DFT results

| Formula | observed | Theory | Remark | Result |
|---|---|---|---|---|
| trigonal CaMg<sub>2</sub>As<sub>2</sub>(0001) on top of hexagonal Al<sub>5</sub>C<sub>3</sub>N(0001) | - | r²SCAN+rVV10 | - | ideal work of separation (W<sub>sep</sub>) 0.693 J/m2; shortest film–substrate distance 2.43 Å; interface dipole potential step ΔV 0.175 eV |
| SnSe<sub>2</sub>/PtTeS heterobilayer | - | r²SCAN+rVV10 with HSE06 band edges | this method failed a lab check: barrier for holes | valence band offset (bottom layer relative to the top layer) 0.116 eV |
| Pnma Ni2Si(001) on C2/m Ga4GeO8(001) | - | r²SCAN+rVV10 with HSE06 band edges | this method failed a lab check: a barrier's change between two metals on one substrate | φ<sub>Bn</sub> 0.932 eV; φ<sub>Bp</sub> 3.32 eV |
| PtSSe/GaSe heterobilayer | - | r²SCAN+rVV10 | - | interlayer binding energy per unit area 13.1 meV/Å^2; interlayer distance 3.57 Å; potential step due to the interface dipole 0.0707 eV |
| amorphous Sc<sub>0.8</sub>Zr<sub>0.2</sub>O<sub>1.6</sub>/4H-SiC | - | r²SCAN with hybrid band edges | a learned potential made the glass; this method failed a lab check: barrier for electrons | ΔE<sub>c</sub> (insulator minus the semiconductor) 0.428 eV |
| monolayer MoTe2 on TiSe2 | - | r²SCAN+rVV10 | - | unrelaxed interfacial cleavage energy 0.331 J/m2; interlayer distance 3.40 Å; work function Φ of the contact 5.52 eV; vacuum-level shift ΔE<sub>vac</sub> upon sheet adsorption -0.444 eV |
| monolayer MoS<sub>2</sub> in contact with Ta(100) | - | r²SCAN+rVV10 with HSE06 band edges | the sheet didn't stay whole; this method failed a lab check: a barrier's change between two contacts, against spectra | φ<sub>Bn</sub> 0.959 eV; φ<sub>Bp</sub> 1.12 eV |
| Ir(111) deposited on TiO<sub>2</sub>(001) (anatase structure) | - | r²SCAN+rVV10 | this method failed a lab check: a work of adhesion's change between two substrates | separation work 1.27 J/m2; W<sub>adh</sub> (upper limit 2 × metal surface energy) 1.27 J/m2; equilibrium wetting angle θ<sub>eq</sub> 124 degrees |
| hexagonal Dy(0001) on top of bcc V(110), fit 4 | - | r²SCAN+rVV10 | - | ideal work of separation (W<sub>sep</sub>) 3.29 J/m2; shortest film–substrate distance 2.81 Å; Φ(film) − Φ(substrate) -1.63 eV |
| cubic AlP(110)/cubic Si(111) heterojunction, fit 3 | the interface of AlP with Si: valence band offset 1.35 eV (Si's edge is the higher) | r²SCAN+rVV10 with HSE06 band edges | - | valence band offset (film relative to the substrate) -1.31 eV; conduction band offset (film relative to the substrate) -0.157 eV |
| LaOBr/BiOI heterobilayer | - | r²SCAN+rVV10 with HSE06 band edges | this method failed a lab check: barrier for holes | valence band offset (bottom layer relative to the top layer) 1.11 eV |
| tetragonal BaCu<sub>2</sub>O<sub>2</sub>(001) on top of tetragonal AlGaAs<sub>2</sub>(001) [zincblende (100)] | - | r²SCAN+rVV10 | - | ideal work of separation (W<sub>sep</sub>) 1.79 J/m2; shortest film–substrate distance 1.79 Å; interface dipole potential step ΔV -1.76 eV |
| fcc Ag(111) on top of hexagonal GaN(11-20) | - | r²SCAN+rVV10 | - | shortest film–substrate distance 2.35 Å; interface dipole potential step ΔV 0.119 eV |
| hexagonal GaS(0001)/zircon-type CaCrO<sub>4</sub>(100) heterojunction | - | r²SCAN+rVV10 with HSE06 band edges | - | valence band offset (film relative to the substrate) 2.41 eV; conduction band offset (film relative to the substrate) 1.13 eV |
| trigonal BaMg<sub>2</sub>P<sub>2</sub>(0001) on top of cubic Si(110), fit 3 | - | r²SCAN+rVV10 | - | ideal work of separation (W<sub>sep</sub>) 1.20 J/m2; shortest film–substrate distance 2.27 Å; interface dipole potential step ΔV -1.63 eV |
| a-SiO<sub>2</sub>/a-HfO<sub>2</sub> interface with Li–Mg oxide interlayer (cation ratio 75:25) | - | r²SCAN | a learned potential made the glass | threshold voltage shift -0.869 V; extra thickness 1.07 Å; E<sub>form</sub> per cation w.r.t. crystalline oxide -0.481 eV |
| hexagonal NiSb(10-11) on top of cubic TmMg(100) | - | r²SCAN+rVV10 | - | ideal work of separation (W<sub>sep</sub>) 3.72 J/m2; shortest film–substrate distance 2.60 Å; Φ(film) − Φ(substrate) 1.27 eV |
| cubic Fe(111) on top of rhombohedral MgAl<sub>2</sub>Se<sub>4</sub>(0001) | - | r²SCAN+rVV10 | - | shortest film–substrate distance 2.48 Å; interface dipole potential step ΔV 0.282 eV |
| orthorhombic GeS(100)/hexagonal Sr<sub>3</sub>GaN<sub>3</sub>(10-11) heterojunction | - | r²SCAN+rVV10 with HSE06 band edges | - | valence band offset (film relative to the substrate) 0.429 eV; conduction band offset (film relative to the substrate) 0.696 eV |
| fcc Au(111) on top of monoclinic Ba<sub>2</sub>Bi<sub>2</sub>O<sub>5</sub>(100) | - | r²SCAN+rVV10 | - | shortest film–substrate distance 2.18 Å; interface dipole potential step ΔV 1.47 eV |
| P63/mmc MoTe2(0001) on Pa-3 RuTe2(111) | - | r²SCAN+rVV10 with HSE06 band edges | - | valence band offset (film relative to the substrate) 0.525 eV; conduction band offset (film relative to the substrate) 1.03 eV |
| Mo(110) deposited on Y<sub>2</sub>SiO<sub>5</sub>(001) (X2 oxyorthosilicate type) | - | r²SCAN+rVV10 | - | interfacial distance 2.31 Å |
| fcc Al(111) on top of trigonal CaMg<sub>2</sub>Bi<sub>2</sub>(0001) | - | r²SCAN+rVV10 | - | shortest film–substrate distance 2.76 Å; interface dipole potential step ΔV 0.795 eV |
| perovskite PrScO<sub>3</sub>(001) on top of cubic Rb<sub>2</sub>O(110) | - | r²SCAN+rVV10 | - | ideal work of separation (W<sub>sep</sub>) 1.07 J/m2; shortest film–substrate distance 2.05 Å; interface dipole potential step ΔV 2.25 eV |